{"compound": "monoclinic Pd2GeSi", "space_group": "P2_1, monoclinic", "system": "+0.8% biaxial strain in the (001) plane", "method": "rev-vdW-DF2", "near-Fermi-level density of states (DOS, window half-width ≈ 0.2 eV) [states/eV per atom]": 0.298}
{"compound": "Mo", "space_group": "Im-3m", "method": "r2SCAN", "near-Fermi-level density of states (DOS, window half-width ≈ 0.2 eV) [states/eV per atom]": 0.539, "average Fermi velocity [10⁵ m/s]": 8.463}
{"compound": "trigonal Sn2S3Te", "space_group": "P3m1, trigonal", "method": "r2SCAN+rVV10", "near-Fermi-level density of states (DOS, window half-width ≈ 0.2 eV) [states/eV per atom]": 0.211}
{"compound": "monoclinic HfPdSe4", "space_group": "P2/m, monoclinic", "system": "+3% biaxial strain in the (100) plane, other dimensions held", "method": "PBE", "remark": "doubtful", "near-Fermi-level density of states (DOS, window half-width ≈ 0.2 eV) [states/eV per atom]": 0.204}
{"compound": "tetragonal Ba3La2Bi3", "space_group": "P-4m2, tetragonal", "method": "r2SCAN", "near-Fermi-level density of states (DOS, window half-width ≈ 0.2 eV) [states/eV per atom]": 1.137}
{"compound": "tetragonal Al2Cu", "space_group": "I4/mmm, tetragonal", "system": "-1% uniaxial strain along [100]", "method": "PBE", "near-Fermi-level density of states (DOS, window half-width ≈ 0.2 eV) [states/eV per atom]": 0.364, "uniaxial stress (tension positive) [GPa]": -1.434}
{"compound": "orthorhombic Ag3Al5", "space_group": "Amm2, orthorhombic", "method": "PBEsol", "near-Fermi-level density of states (DOS, window half-width ≈ 0.2 eV) [states/eV per atom]": 0.343}
{"compound": "monoclinic PtCo3Ge4", "space_group": "Pm, monoclinic", "method": "PBEsol", "remark": "doubtful", "near-Fermi-level density of states (DOS, window half-width ≈ 0.2 eV) [states/eV per atom]": 0.459}
{"compound": "cubic CdPt7", "space_group": "Fm-3m, cubic", "system": "on the lattice of GaPt7", "method": "PBE", "remark": "doubtful", "near-Fermi-level density of states (DOS, window half-width ≈ 0.2 eV) [states/eV per atom]": 1.051}
{"compound": "tetragonal TlCuTiN2", "space_group": "P-4m2, tetragonal", "method": "PBE", "near-Fermi-level density of states (DOS, window half-width ≈ 0.2 eV) [states/eV per atom]": 0.204}
{"compound": "monoclinic Pt2Pd2GeSi3", "space_group": "Pm, monoclinic", "system": "-4.5% biaxial strain in the (001) plane, other dimensions held", "method": "SCAN", "near-Fermi-level density of states (DOS, window half-width ≈ 0.2 eV) [states/eV per atom]": 0.238}
{"compound": "orthorhombic MnFePd3Ni3", "space_group": "Pmmm, orthorhombic", "method": "r2SCAN+rVV10", "near-Fermi-level density of states (DOS, window half-width ≈ 0.2 eV) [states/eV per atom]": 0.471, "spin polarization near the Fermi level [%]": -42.94, "maximum spin magnetic moment on a single atom [μ_B]": 3.986}
{"compound": "tetragonal Ca2Pb3Ga3", "space_group": "P-4m2, tetragonal", "method": "PBEsol", "near-Fermi-level density of states (DOS, window half-width ≈ 0.2 eV) [states/eV per atom]": 0.418}
{"compound": "NiAl2", "space_group": "P21/m", "method": "PBEsol", "near-Fermi-level density of states (DOS, window half-width ≈ 0.2 eV) [states/eV per atom]": 0.454}
{"compound": "tetragonal RbCuAlN2", "space_group": "P-4m2, tetragonal", "method": "r2SCAN", "near-Fermi-level density of states (DOS, window half-width ≈ 0.2 eV) [states/eV per atom]": 0.132, "spin polarization near the Fermi level [%]": 24.69, "maximum spin magnetic moment on a single atom [μ_B]": 0.462}
{"compound": "cubic Li3Au", "space_group": "Fm-3m, cubic", "method": "PBE+D3", "near-Fermi-level density of states (DOS, window half-width ≈ 0.2 eV) [states/eV per atom]": 0.304, "average Fermi velocity [10⁵ m/s]": 7.693}
{"compound": "hexagonal Ga2BiCl", "space_group": "P-6m2, hexagonal", "method": "PBE", "near-Fermi-level density of states (DOS, window half-width ≈ 0.2 eV) [states/eV per atom]": 0.288}
{"compound": "monoclinic Fe2CoPdNi4", "space_group": "C2/m, monoclinic", "system": "+0.75% uniaxial strain along [010]", "method": "PBE", "near-Fermi-level density of states (DOS, window half-width ≈ 0.2 eV) [states/eV per atom]": 0.759, "spin polarization near the Fermi level [%]": -59.63, "maximum spin magnetic moment on a single atom [μ_B]": 2.909, "energy relative to the unstrained structure [meV/atom]": 0.281, "uniaxial stress (tension positive) [GPa]": 1.105}
{"compound": "orthorhombic TiTaO4", "space_group": "Cmmm, orthorhombic", "method": "PBE", "near-Fermi-level density of states (DOS, window half-width ≈ 0.2 eV) [states/eV per atom]": 0.543, "spin polarization near the Fermi level [%]": 38.86, "maximum spin magnetic moment on a single atom [μ_B]": 0.330}
{"compound": "monoclinic Ge4Sn", "space_group": "C2/m, monoclinic", "method": "PBE", "near-Fermi-level density of states (DOS, window half-width ≈ 0.2 eV) [states/eV per atom]": 0.048}
{"compound": "orthorhombic CeNi4Al", "space_group": "Cmmm, orthorhombic", "method": "optB86b-vdW", "remark": "doubtful", "near-Fermi-level density of states (DOS, window half-width ≈ 0.2 eV) [states/eV per atom]": 1.111}
{"compound": "tetragonal MnFePdNi5", "space_group": "P4/mmm, tetragonal", "system": "+1.6% biaxial strain in the (100) plane, other dimensions held", "method": "PBEsol", "near-Fermi-level density of states (DOS, window half-width ≈ 0.2 eV) [states/eV per atom]": 0.711, "spin polarization near the Fermi level [%]": -41.50, "maximum spin magnetic moment on a single atom [μ_B]": 3.515, "mean biaxial stress (tension positive) [GPa]": 6.685}
{"compound": "orthorhombic CaMoO3", "space_group": "Cmcm, orthorhombic", "system": "-1.5% biaxial strain in the (001) plane", "method": "PBEsol", "near-Fermi-level density of states (DOS, window half-width ≈ 0.2 eV) [states/eV per atom]": 0.423, "energy relative to the unstrained structure [meV/atom]": 6.114, "mean biaxial stress (tension positive) [GPa]": -5.748}
{"compound": "BaGa5", "space_group": "P6/mmm", "method": "r2SCAN", "near-Fermi-level density of states (DOS, window half-width ≈ 0.2 eV) [states/eV per atom]": 0.422}